Calculated properties

The point defect V_In^0 (site 2 of 2) in In3Pd12Sb [P4/mmm] (32-site supercell, all Δμ = 0 relative to the elemental phases) was studied in rev-vdW-DF2 (remark: doubtful: it includes the strain energy of another functional's geometry), where its energy of formation equals 3.2 eV.
Within MS-PBEl, a neutral Fe vacancy in Fe2Pt [Fd-3m] (24-atom cell, Pt-rich) (remark: doubtful: it includes the strain energy of another functional's geometry) is found to have an energy of formation of 0.8 eV.
Within MACE-MPA-0 (machine-learned potential), the point defect V_O^0 (next to 1 Pb, 1 Ti and 1 Zr) in TiZrPb2O6 [Cm] (40-site supercell, all Δμ = 0 relative to the elemental phases) is found to have an energy of formation of 4.7 eV.
The point defect V_Ca^0 in CaSr2SbBr3 [P4/mmm] (28-site supercell, all Δμ = 0 relative to the elemental phases) was studied in DFT (PBEsol), where its energy of formation equals 4.1 eV.